DFT results

monoclinic BaLaZrN3 (P21/m) by r2SCAN → number of electrons in occupied 5p states per Ba atom 5.9, VBM-referenced center of mass of the occupied Ba 5p partial DOS -12.57 eV, number of electrons in occupied 5d states per La atom 1.6, VBM-referenced center of mass of the occupied La 5d partial DOS -1.99 eV, number of electrons in occupied 4f states per La atom 0.2, VBM-referenced center of mass of the occupied La 4f partial DOS -1.34 eV